Computed values

When orthorhombic Mn2Sr2O4Te in Pnma is calculated with r2SCAN meta-GGA, the mean Bader basin volume V_Bader of Sr is 18.5 Å³, the mean Bader basin volume V_Bader of Mn is 9.5 Å³, the mean Bader basin volume V_Bader of O is 14.7 Å³ and the mean Bader basin volume V_Bader of Te is 44.3 Å³.
When orthorhombic AlZn3Hf2 in Fmmm is calculated with r2SCAN meta-GGA, the D(E_F) with spin-orbit interaction is 0.39 per eV per atom and the SOC-corrected cohesive energy is 3.69 eV atom⁻¹.
We ran r2SCAN meta-GGA on hexagonal Nb3S4 in P63/m and found that its density of electronic states at ε_F is 0.48 per eV per atom.
When tetragonal Zn2Pt9Mg in P4/mmm is calculated with r2SCAN meta-GGA, the perceptual lightness L* is 85, the a* (CIELAB colour) is -4, the b* value is 1 and the chroma C* is 4.
When cubic RhV6As in Pm-3 is calculated with r2SCAN meta-GGA, the volume-normalized absorption cross section of a small nanosphere in water (400–700 nm) is 10 μm²/μm³ and the volume-normalized absorption cross section of a small nanosphere in water (700–1350 nm) is 2.3 μm²/μm³.
When cubic GaAgBa in P213 is calculated with r2SCAN meta-GGA, the bare intraband plasma frequency ħω_p is 1.62 eV, the lowest plasmon frequency is 8.91 eV, the −ε_1/ε_2 at 633 nm is 0.07, the solar energy absorption of an opaque layer is 43 %, the daylight transmittance of a 10 nm film is 25 % and the interband ε_2 averaged over 800–2500 nm is 32.
When Np in Pnma is calculated with r2SCAN meta-GGA, the neptunium 6d occupation number per atom is 2.4, the centre of gravity of the occupied Np 6d states with respect to the Fermi energy is -2.53 eV, the neptunium 5f occupation number per atom is 4.3 and the centre of gravity of the occupied Np 5f states with respect to the Fermi energy is -1.21 eV.
When trigonal FeBiSbO6 in P-3 is calculated with r²SCAN+U shifted to the HSE06 gap, the real part of the refractive index at 589 nm with the electric field perpendicular to c is 1.72 and the RI at 589 nm (along c) is 1.62.
When tetragonal CuZr3 in P4/mmm is calculated with r2SCAN meta-GGA, the density of electronic states at ε_F is 0.69 per eV per atom.
We ran r2SCAN meta-GGA on monoclinic Zn3Mn4V2C3 in C2/c and found that its maximum spin moment within an atomic sphere is 2.61 μB, its average spin splitting in the highest 1 eV of occupied states is 0.055 eV, its avg. spin splitting (CBM to CBM + 1 eV) is 0.051 eV, its maximum spin polarisation of the current is 14 % and its energy of the lowest competing magnetic order relative to the lowest altermagnetic order is 12 meV per magnetic atom.
When orthorhombic AgTl2F7 in Cmmm is calculated with r2SCAN meta-GGA, the mean atomic volume is 15.8 Å^3/atom.
When triclinic CoFr3F6 in P-1 is calculated with r²SCAN+U, the distance between the nearest cobalt and fluorine atoms is 1.90 angstrom and the distance between the nearest francium and fluorine atoms is 2.92 angstrom.